DFT results

When the Y-vacancy pair (Y<sub>Al</sub>–V<sub>N</sub>) in wurtzite AlN (P6<sub>3</sub>mc) (charge -1, spin 1, about Cs symmetry, nucleus: N with 4 Al at 1.91 to 1.95 Å and 1 Y at 2.89 Å, 2.89 Å from the atom with the most spin) is calculated with r²SCAN on HSE06 geometries (remark: the ground state is unsure), the quadrupole coupling eQVzz/h of ¹⁴N is 0.40 MHz and the net spin on the atom (in its Voronoi cell) is 0.059 electrons.

When an In atom (with a share of the trapped electrons; neighbours O at 2.13, 2.27, 2.31, 2.46 and 2.53 Å; nearest metal Ga at 2.64 Å; 1.68 Å from the defect) at an O vacancy (charge 0; the missing O was bonded to 2 In and 1 Ga; nearest metals Ga at 1.6 Å, In at 1.7 Å, In at 2.7 Å, In at 2.9 Å and Ga at 3.4 Å) in a-InGaO (In:Ga = 1:2) is calculated with r²SCAN ΔSCF (remark: not checked against measurements; a learned potential made the glass), the core-level In 3d binding-energy shift (relative to its element's mean in the defect-free film) is -0.02 eV.

We ran PBEsol on r²SCAN geometries on P_Ru substitutional defect in amorphous Ru<sub>80</sub>P<sub>20</sub> (arithmetic mean over sites) (remark: not checked against measurements; a learned potential made the glass) and found that its substitution energy (against bulk P and bulk Ru) is -0.97 eV.

When the band of the Si-O stretch of OH bonded to Hf and Si (one mode per cell) at the reacting site before the step O-HfBr3* + H2O → O-HfBr2(OH)* + HBr (earlier: HfBr4 binds at O-H and loses Br as HBr) on hydroxylated α-cristobalite SiO<sub>2</sub>(101) (single silanols, 4.9 OH/nm²) (supercell cross-section 1.6 nm²) is calculated with DFT (PBEsol) (remark: not checked against measurements; less sure, as it couples to atoms that were held; rough, from few k-points), the infrared intensity (per cell, summed over both in-plane directions) is 440 km/mol.

We ran transition-state theory on PBEsol with r²SCAN+rVV10's prefactor on an isolated Cu adatom on Al(111) with 25% Ge in the top layer (remark: not checked against measurements; the adatom is metastable, as it's lower once it enters or rearranges the surface; the added element's arrangement is assumed; only a scale, as the barrier is under 3 kT) and found that its rate per path of exchange with a surface atom (100 °C) is 1.4e+11 s⁻¹, its rate per path of exchange with a surface atom (250 °C) is 3.3e+11 s⁻¹ and its rate per path of exchange with a surface atom (400 °C) is 5.3e+11 s⁻¹.

When the Ti-Zr pair (Ti<sub>Hf</sub>–Zr<sub>Hf</sub>) in m-HfO<sub>2</sub> (charge -1, spin 1/2, about C1 symmetry, nucleus: Hf with 7 O at 2.07 to 2.26 Å, 3.41 Å from the atom with the most spin) is calculated with r²SCAN on HSE06 geometries, the net spin on the atom (in its Voronoi cell) is 0.004 electrons.

We ran LAK on r²SCAN geometries on an O atom (bonded to 1 In, 2 Ga and 1 Zn; 3.56 Å from the defect) at interstitial H (charge -1; as a hydroxyl; nearest metals Ga at 2.5 Å, In at 2.7 Å, Ga at 2.9 Å, In at 2.9 Å and Ga at 3.1 Å) in amorphous In-Ga-Zn oxide (In:Ga:Zn = 2:3:1) (remark: such values missed their lab check; a learned potential made the glass; metals trap two of the electrons, and in HSE06 such forms are almost never as stable as charge +1) and found that its quadrupole coupling C_Q of ¹⁷O is -2.91 MHz.

When an Al atom (in C3H11AlN; bonded to 2 H and N, and to 3 Mo of the surface) of reacted AlH3(NMe3) (split into C3H11AlN (on Mo) and H (on Mo)) on bare Mo(110) (coverage 0.89 per nm²) is calculated with PBEsol ΔSCF on r²SCAN+rVV10 geometries (remark: not checked against measurements; other products may be lower), the core-level Al 2p3/2 binding-energy shift (relative to Al bonded to 3 H and N in gaseous AlH3(NMe3), after adding the adsorbate-free surface's work function) is -0.75 eV.